First-principles data

With HSE06, we obtain for a phosphorus-on-oxygen substitution (PO) in rock-salt MgO (lowest-energy structure taken separately for each charge) (remark: the supercell may bias an open shell's anisotropy; not checked against measurements) a lowest principal value of the elastic dipole (positive if it expands the crystal) (charge +1, Fermi level at the valence band top) of 16.3 eV, a middle principal value of the elastic dipole (positive if it expands the crystal) (charge +1, Fermi level at the valence band top) of 16.3 eV and a highest principal value of the elastic dipole (positive if it expands the crystal) (charge +1, Fermi level at the valence band top) of 26.2 eV.
With a collision-limit estimate on ωB97M(2)//PBE0-D3(BJ), we obtain for the gas-phase reaction MgCp(OMe) → MgCp + OMe (remark: not checked against measurements) a log10 of an upper bound on the high-pressure rate constant in s⁻¹ (200 °C) of -24.1, a log10 of an upper bound on the high-pressure rate constant in s⁻¹ (300 °C) of -16.6 and a log10 of an upper bound on the high-pressure rate constant in s⁻¹ (400 °C) of -11.4.
Calculations on a Zn atom (bonded to 4 O; 3.65 Å from the defect) at interstitial H (charge +1; as a hydroxyl; nearest metals Zn at 2.5 Å, In at 2.7 Å, In at 2.8 Å, In at 3.2 Å and In at 3.2 Å) in In-Ga-Zn oxide (amorphous, 2:1:1 metal atomic ratio) with LAK on r²SCAN geometries (remark: such values missed their lab check; a learned potential made the glass; the sign means little, as η is near 1) yield a quadrupole coupling C_Q of ⁶⁷Zn of -26.2 MHz.
With r2SCAN, we obtain for an O atom (bonded to 2 In and 1 Zn at 1.90 to 2.09 Å) in a-InGaZnO4 at a low density of 4.75 g/cm³ (pristine structure from quench run 8) (remark: such values missed their lab check; a learned potential made the glass) a quadrupole coupling C_Q of ¹⁷O of 4.58 MHz and a field-gradient asymmetry η of 0.73.
With rev-vdW-DF2, we obtain for cyclo-CH(O)CH2CHCHCHCH adsorbed on Mo(110) (remark: this method missed its lab check) a formation energy (against H2O(g), CH4(g) and H2(g)) of 3.51 eV.
With r²SCAN-D4//PBE0-D3(BJ), we obtain for the gas-phase reaction CoI2 → CoI + I (remark: spin-orbit coupling is treated only roughly) a bond dissociation enthalpy at 298 K of 294.9 kJ/mol.
Calculations on amorphous HfO2 with 0.8 oxygen atoms per nm² of its clean surface exchanged for chlorine at 2 Cl per O (periodic surface cell, 1.20 nm² in area) with RPBE//r²SCAN+rVV10 (remark: one patch of a glass that a learned potential made) yield a shift of the vacuum level from the unmodified surface (against the potential deep in the slab) of 0.51 eV.
Calculations on Si substituting for Sc at the Σ5 (310)[001] symmetric tilt grain boundary in L12 Al3Sc (one solute atom per 1.06 nm²) with r2SCAN (remark: not checked against measurements) yield a Rice-Wang change in the work of separation per solute atom (negative if embrittling) (solute at its most stable site on either fracture surface) of -1.04 eV, a change in the work of separation per area (solute at its most stable site on either fracture surface) of -0.16 J/m² and a free-surface segregation energy from a substitutional site in bulk Al3Sc (negative if bound) (solute at its most stable site on either fracture surface) of -2.45 eV.
With r2SCAN, we obtain for an O atom (bonded to 4 Zn; 2.87 Å from the defect) at an O vacancy (charge 0; the missing O was bonded to 4 Zn; nearest metals Zn at 1.6 Å, Zn at 1.7 Å, Zn at 1.8 Å, Zn at 1.9 Å and Zn at 2.7 Å) in In-Ga-Zn oxide (amorphous, 1:3:6 metal atomic ratio) (remark: such values missed their lab check; a learned potential made the glass) a quadrupole coupling C_Q of ¹⁷O of 3.05 MHz and a field-gradient asymmetry η of 0.09.
Calculations on WCl5 adsorbed on model SiOCH: methylated a-SiO2, 2.8 Si-CH3 nm⁻², 1.4 OH nm⁻² (1.45 nm² of surface per supercell) with transition-state theory on rev-vdW-DF2//r²SCAN+rVV10 (remark: not checked against measurements; one patch of a glass that a learned potential made; the slab may have a lower form) yield a Arrhenius activation energy of molecular desorption (250 °C) of 0.64 eV, a log10 of the rate constant of molecular desorption in s⁻¹ (150 °C) of 10.0, a log10 of the rate constant of molecular desorption in s⁻¹ (250 °C) of 11.4, a log10 of the rate constant of molecular desorption in s⁻¹ (350 °C) of 12.4 and a log10 of the rate constant of molecular desorption in s⁻¹ (450 °C) of 13.1.
Calculations on gaseous PtH(CH3O)(CH3)2(cod) (cod: 1,5-cyclooctadiene) with ωB97X-D3(BJ) yield a dipole moment of 4.35 D.
With HSE06, we obtain for one N atom replacing one O atom in a-Ga2O3 (in place of an O atom that had three Ga neighbors at 1.83, 1.91 and 1.92 Å, Fermi level at the bottom of the conduction band, with 1/2 N2 and 1/2 O2 as references) (remark: a learned potential made the glass; not checked against measurements, and a related check on crystals missed; one site in one model) a formation energy (charge +1) of 6.56 eV and a formation energy (charge -1) of 3.04 eV.